A neutral In_Sr center in Sr₂Mg₅In₃ (P-4m2) (30-atom supercell) was studied in PBEsol, where its density of states within about 0.4 eV of the Fermi level equals 0.465 states/eV per atom.

Within HSE06, a Cu_Ni center in MgNiAu₆ (P4/mmm) (1 out of 4) is found to have a density of states within about 0.4 eV of the Fermi level of 0.289 states/eV per atom.

Within HSE06, an In_Sn center (site 1 of 3) in Ir₅Sn₇ (I4mm) (1 out of 21) is found to have a density of states within about 0.4 eV of the Fermi level of 0.301 states/eV per atom.

Within PBEsol, a La_Hf center in Hf₂Ge (I4/mcm) (1 out of 16) is found to have a density of states within about 0.4 eV of the Fermi level of 0.517 states/eV per atom.

An Ag_Nb center in Nb₂C (P-3m1) (1 out of 18) was studied in r2SCAN, where its density of states within about 0.4 eV of the Fermi level equals 0.393 states/eV per atom.

Within PBEsol, a W_Sc center in full-Heusler ScPd₂Sn (1 out of 8) is found to have a density of states within about 0.4 eV of the Fermi level of 0.465 states/eV per atom.

A neutral Li_Ru center in LiSr₂RuO₆ (Fm-3m) (40-atom supercell) was studied in OFR2, where its density of states within about 0.4 eV of the Fermi level equals 0.651 states/eV per atom.

A neutral Zn_Mg center (site 1 of 2) in Mg₄LaZn₈ (C2/m) (26-atom supercell) was studied in PBEsol, where its density of states within about 0.4 eV of the Fermi level equals 0.302 states/eV per atom.